Simulation summary

r2SCAN+rVV10 predicts that Lu4Nb3VO16 (C2) has a density of 7.64 g/cc, a decomposition energy ΔE$_d$ (compound minus competing phases) of 10 meV/atom and an E$_{coh}$ of 7.14 eV atom⁻¹.